Computed values

In2BiTe [R-3m]
functional: r²SCAN+rVV10
volume: 29.8 Å³ per atom

Ce3Y5O13 [R-3]
functional: r2SCAN
volume: 14.9 Å³ per atom

Y4Ir3TaO14 [R-3m]
functional: r2SCAN
bulk modulus: 210 GPa

AgNb3Se6 [Cmc2_1]
functional: r2SCAN
formation energy: -0.89 eV per atom